Computed values

Within HSE, Ge on Si's site next to interstitial Si in diamond cubic Si (Fd-3m) (charge -1, spin 1/2, about Cs symmetry, nucleus: Si with 4 Si at 2.33 to 2.35 Å, 3.99 Å from the atom with the most spin, mean of 2 alike) (remark: probably depends on the cell's size; sensitive to the k-mesh; the isotropic part lacks core polarization) is found to have an A_iso(²⁹Si) of -36.2 MHz and an A_dip(²⁹Si) (A∥ = A_iso + 2A_dip) of -0.38 MHz.

A Si antisite on the C site in 4H-SiC (4H polytype, charge +1, spin 1/2, on the quasi-cubic site of C, about C1 symmetry, nucleus: Si with 3 C at 1.85 to 1.87 Å and 1 Si at 2.22 Å, 2.22 Å from the atom with the most spin) was studied in DD-PBE0 on HSE06 geometries (remark: the isotropic part lacks core polarization), where its A_iso(²⁹Si) equals -2.83 MHz and its A_dip(²⁹Si) (A∥ = A_iso + 2A_dip) equals -17.3 MHz.